Calculated properties

At the r2SCAN+rVV10 level, C20H18N2O2S2 (space group P-1) shows an electrons per atom (filled shells, C 2p) of 2.7, a band centre from the valence band top (filled shells, C 2p) of -5.49 eV, an electrons per atom (filled shells, H 1s) of 0.6, a band centre from the valence band top (filled shells, H 1s) of -6.30 eV, an electrons per atom (filled shells, O 2p) of 4.6 and a band centre from the valence band top (filled shells, O 2p) of -3.67 eV.

At the r²SCAN level, Cu6OF11 (space group P1) shows an elastic constant (C44) of 40.2 GPa, an elastic constant (C55) of 37.0 GPa, an elastic constant (C66) of 81.5 GPa, an elastic constant (C14) of -1.3 GPa, an elastic constant (C15) of -21.4 GPa and an elastic constant (C16) of -4.8 GPa.